Simulation summary

* Ba3SnGe2O8 in P-3m1: r²SCAN Ba 5p electron count per atom (filled states) 5.9, centre of gravity of the occupied Ba 5p states with respect to the top of the valence band -12.46 eV, Sn 5s electron count per atom (filled states) 1.7, centre of gravity of the occupied Sn 5s states with respect to the top of the valence band -4.04 eV, Sn 5p electron count per atom (filled states) 1.0, centre of gravity of the occupied Sn 5p states with respect to the top of the valence band -5.00 eV